When Sr$_3$Ag$_3$Al [C2/m] is calculated with r2SCAN, the compression modulus is 34 GPa. We ran r²SCAN+rVV10 on GeTe$_2$ [Fdd2] and found that its compression modulus is 18 GPa. We ran r2SCAN on TaV$_5$Mo$_6$ [Immm] and found that its compression modulus is 236 GPa. When CaLaPd$_4$Si$_4$ [P4/mmm] is calculated with r2SCAN, the compression modulus is 121 GPa. We ran r2SCAN on Ca3LaGa2 [Pmc21] and found that its compression modulus is 33 GPa. When Sr$_2$PdCu$_3$Ge$_4$ [P-4m2] is calculated with r2SCAN, the compression modulus is 82 GPa. When Mg$_5$Cu$_4$Ag [P4/mmm] is calculated with r2SCAN, the compression modulus is 76 GPa. When CuBSeS [Cc] is calculated with r2SCAN, the compression modulus is 109 GPa.